Ta3Nb2Au (P4/mmm), neutral Nb-on-Au antisite, 24-atom cell
functional: r2SCAN
D(E) averaged from about 0.4 eV below to about 0.4 eV above E_F: 0.881 states/eV per atom

Co3Mo2Si4 (#44)
functional: r2SCAN
D(E) averaged from about 0.4 eV below to about 0.4 eV above E_F: 0.669 states/eV per atom

La2ZnGa2 (C2/m)
functional: r2SCAN
D(E) averaged from about 0.4 eV below to about 0.4 eV above E_F: 0.598 states/eV per atom

Ba4Bi5Sn2 (#2)
functional: PBEsol
D(E) averaged from about 0.4 eV below to about 0.4 eV above E_F: 0.501 states/eV per atom